Computed values

When orthorhombic SrB4O7 (Pmn2_1, No. 31) is calculated with HSE06 hybrid DFT, the calculated smallest direct gap is 9.56 eV and the density is 4.02 g/cc. In the lab, SrB4O7 (Pmn21) shows a density of 4.01 g/cm³ (orthorhombic, single crystal).
When the (111) surface of Cs2S (Fm-3m) is calculated with r2SCAN meta-GGA, the VBM depth below vacuum is 2.7 eV.
When monoclinic RuCoV2GeAs (P2_1/m, No. 11) is calculated with r2SCAN meta-GGA, the volume per atom is 14 Å³/atom.
We ran r2SCAN+rVV10 on CoAl2S4 (I-42m) and found that its density is 2.83 g/cc and its cohesive energy (E_coh) is 4.57 eV per atom.
We ran r2SCAN meta-GGA on tetragonal Ni8Co (I4/mmm, No. 139) and found that its max. atomic moment is 2.08 Bohr magnetons, its magnetization is 0.97 T, its modulus of the electron spin polarization P(E_F) is 68 % and its ferromagnetic stabilization energy relative to the lowest competing magnetic order is 69 meV per magnetic atom.
We ran r2SCAN meta-GGA on orthorhombic Ni2Ti3B6 (Cmmm, No. 65) and found that its density is 5.41 g/cc, its energy relative to the most stable decomposition products is 241 meV atom⁻¹, its cohesive energy (E_coh) is 6.19 eV per atom and its N(E_F) is 0.25 per eV per atom.
When cubic TaAg2SbO6 (P23, No. 195) is calculated with r2SCAN+rVV10, the density is 7.43 g/cc, the energy relative to the most stable decomposition products is 87 meV atom⁻¹ and the cohesive energy (E_coh) is 5.10 eV per atom.
We ran r2SCAN+rVV10 on monoclinic Ga2PtCoTe6 (Pm, No. 6) and found that its volume per atom is 26 Å³/atom.